Calculated properties

NiCrSb2 (P63/mmc) by DFT-PBEsol (remark: not the ground state) => compression modulus 78 GPa
lead(II) oxide (F-43m) by DFT (LDA) => calculated bandgap energy 0.23 eV; vs measured: PbO (α-PbO litharge, tetragonal, P4/nmm): band gap 1.92 eV
Cu6BiSbSe8 (Amm2), biaxial ε_∥ = +3.6%, (001) plane by DFT (r2SCAN) (remark: doubtful: the average over energy may be far from the value at the Fermi level itself, and can even change the other way) => mean density of states in a window of roughly ±0.4 eV centred on E_F 0.563 states/eV per atom
ScTi2As (Cmcm) by DFT-PBEsol => net spin moment 0.07 μB per atom
FeCd2SeTe2 (C2/m), at the lattice parameters of FeGe2SeTe2 by PBEsol+DMFT (remark: doubtful: the cell's symmetry or starting geometry may have kept it from a lower structure) => largest long-lived d-shell local moment in the paramagnetic state 2.646 μ_B, maximum equal-time d-shell moment 2.794 μ_B
BaNi2Si (Pmmn) by MACE-MPA-0 (machine-learned potential) => G_Hill 21.98 GPa, Hill-averaged Young's modulus 59.20 GPa, Poisson's ratio (Hill) 0.347, polycrystalline P-wave velocity 4.036 km/s, transverse sound velocity v_t of the polycrystalline aggregate 1.954 km/s, elastic-constant Debye temperature T_D 239.3 K
Rh5Ni3 (Cmmm), on the lattice of Cu5Ni3 by DFT (r2SCAN) => mean density of states in a window of roughly ±0.2 eV centred on E_F 1.078 states/eV per atom, spin polarization ratio near the Fermi energy -16.36 %, maximum spin magnetic moment on a single atom 0.793 μ_B
C7H6IN3O4S2 (P1) by HSE06+BSE => binding energy of the lowest Q = 0 exciton 1.310 eV, energy of the first bright exciton 3.233 eV, index of refraction n at a wavelength of 589 nm accounting for electron-hole attraction 2.034
C2H10BN (P21/c), under an applied pressure of 1.5 GPa by HSE06+D3 => average volume per atom 7.2 Å³ per atom
UHg2 (P6/mmm), biaxial ε_∥ = +2.4%, (0001) plane by DFT (r2SCAN) => mean density of states in a window of roughly ±0.2 eV centred on E_F 0.640 states/eV per atom, average Fermi velocity 3.591 10⁵ m/s, spin polarization ratio near the Fermi energy 42.36 %, maximum spin magnetic moment on a single atom 3.142 μ_B, strain-induced change in total energy 12.58 meV atom⁻¹, avg. in-plane stress (+ = tension) 3.494 GPa
Al5GaN5As (P1), +2.4% biaxial strain in the (001) plane by optB86b-vdW => calculated E_g^dir 0.850 eV
Sc4PtZnAlGa (R3m) by DFT (r2SCAN) => average volume per atom 18.7 Å³ per atom
HfZr2TiO8 (C222), -3% biaxial strain in the (010) plane by DFT-PBEsol => cell parameter a 5.390 Å, cell length b 10.84 Å, unit-cell edge length c 5.396 Å, crystallographic density D_x 5.655 g cm⁻³, mean NN distance 1.970 Å, shortest O nearest-neighbour distance 1.916 Å
Na2CaMnP2O8 (P-3m1) by PBEsol+SOC => maximum spin magnetic moment on a single atom 4.483 μ_B, largest magnitude of the atomic orbital moment μ_L 0.000 μ_B
BaIn4GeSi2 (P4/mmm) by SevenNet-0 (machine-learned potential) => compression modulus 39 GPa
CuO2F (C2221) by WC => mean density of states in a window of roughly ±0.2 eV centred on E_F 0.188 states/eV per atom
NaLaIn2I6 (R3), uniaxial [0001] strain of -4.5% by hybrid DFT (HSE06) => average transverse strain 1.351 %
Mg4SiGe3P2As6 (P1), uniaxial [001] strain of +1.5% by DFT (r2SCAN) => electron band mass 0.30 m_0
Mn2GeSe4 (I-42m), -2.4% uniaxial strain along [001], other dimensions held by DFT-PBEsol => maximum spin magnetic moment on a single atom 3.846 μ_B, E_MAE (easy axis > 0) -0.106 meV atom⁻¹, magnetocrystalline anisotropy energy density (positive for an easy axis) -0.729 MJ/m³, element-resolved orbital moment for the most magnetic element 0.017 μ_B, strain-induced change in total energy 2.914 meV atom⁻¹
zeta′-Au5Sn, biaxial ε_∥ = -1.5%, (0001) plane by hybrid DFT (HSE06) => calculated bandgap energy 0.00 eV; vs measured: unstrained Au5Sn (R32): band gap 0 eV (a metal, no gap)
BeHg2ZnTe4 (R3m) by PET-MAD-S 1.6 (machine-learned potential) => compression modulus 44 GPa
Fe6PtPdNi2 (P4mm) by HISS => net spin moment 2.06 μB per atom
Ir3Pb7 (Im-3m) by DFT (r2SCAN) => crystallographic density D_x 14.02 g cm⁻³, mean NN distance 2.887 Å, cell parameter a 9.866 Å, average first-shell bond length around the Pb site 3.000 Å
Mg2Cd2SSe3 (P3m1) by DFT-PBEsol => compression modulus 52 GPa
TiNbTe (P4/nmm), on the lattice of TiNbSe by HSE06+D3(BJ) => mean density of states in a window of roughly ±0.2 eV centred on E_F 0.546 states/eV per atom
Fe3AlInSi3 (P-1), +2% biaxial strain in the (001) plane, other dimensions held by hybrid DFT (HSE06) => calculated bandgap energy 0.95 eV
SbPTe3 (C2/m) by r2SCAN+D3(BJ) => E_f 0.05 eV atom⁻¹
SnPt2S3Se3 (P3m1) by r2SCAN+rVV10 => electron band mass 0.52 m_0
WMo2Se6 (P-6m2) by rMGGAC => hole conductivity effective mass (directional harmonic mean) 1.155 m_0
IrRhZnGa (F-43m) by DFT (LDA) => E_f -0.49 eV atom⁻¹
Ta3Pt2Ni (P21/m) by DFT (r2SCAN) => mean density of states in a window of roughly ±0.4 eV centred on E_F 0.731 states/eV per atom, G_Hill 62.59 GPa, Hill-averaged Young's modulus 172.7 GPa, Poisson's ratio (Hill) 0.379, polycrystalline P-wave velocity 4.359 km/s, transverse sound velocity v_t of the polycrystalline aggregate 1.923 km/s
Ta9Cu (Cmmm), under an applied pressure of 3 GPa by EAM (force field) => average volume per atom 17.2 Å³ per atom